DFT results

| formula | system | theory | remark | result |
|---|---|---|---|---|
| pristine surface of amorphous InGaZnO4 | surface Zn atom (bonded to 3 O, and to F of the adsorbate; 1.7 Å below the adsorbate-free surface's top heavy atom) beside intact adsorbed SiF4, coverage 0.86 × 10¹⁴ cm⁻² | r²SCAN ΔSCF on r²SCAN+rVV10 geometries | its lab check passed, but had no case like this; one small patch, and a learned potential made the glass; its calibration, in a metal, may not carry over | Zn 2p3/2 core-level binding energy (CLBE, from the surface's pre-adsorption vacuum level, aligned to one measured peak) 1028.01 eV |
| the gas-phase protolysis TiBr4 + (CH3)3CNH2 → Ti((CH3)3CNH)Br3 + HBr | - | transition-state theory with Eckart tunneling on PBE0-D3(BJ)//ωB97X-D3(BJ) | the same calculation in ωB97M-V missed its lab check on rates | log10 rate constant (cm3 molecule-1 s-1, 100 °C, high-P limit) -20.2; log10 rate constant (cm3 molecule-1 s-1, 200 °C, high-P limit) -19.1; log10 rate constant (cm3 molecule-1 s-1, 300 °C, high-P limit) -18.4; log10 rate constant (cm3 molecule-1 s-1, 400 °C, high-P limit) -17.8 |
| Pt(OH)3(H2O)⁻ (aq) | square planar, S = 0 | ωB97M-V/SMD//B3LYP-D4 with no outer waters | - | intrinsic atomic orbital partial charge on platinum 0.81 e; mean partial charge per coordinated hydroxide in the intrinsic atomic orbital basis -0.66 e; OH2 ligand group charge from intrinsic atomic orbital analysis 0.17 e; IAO charge on the most positive H 0.442 e |
| silanol-terminated SiO2(101) in the α-cristobalite structure, α_OH = 4.9 OH/nm² (single silanols only) | reaction O-Ru(C5H5)* + N2H4 → O-Ru(NHNH2)* + CpH (co-reactant's ligand exchange; following O-H* + RuCp2 → O-Ru(C5H5)* + CpH; the grafted Ru is bonded to one O and one OH of the surface), surface supercell of 1.63 nm² | transition-state theory on r²SCAN+rVV10 | this method missed its lab check on barriers; a spin crossing wasn't calculated; the products lie above the transition state | log10 of the number of barrier crossings per second per free site from the gas at 1 Torr, 400 °C 4.0; log10 k_ads→TS (k in s⁻¹) at 100 °C -2.0; log10 k_ads→TS (k in s⁻¹) at 200 °C 1.3; log10 k_ads→TS (k in s⁻¹) at 300 °C 3.4; log10 k_ads→TS (k in s⁻¹) at 400 °C 4.9 |